Calculations on InGaB2N4 (Pm) with PBEsol yield a directionally averaged hole effective mass (harmonic mean) of 0.445 m₀.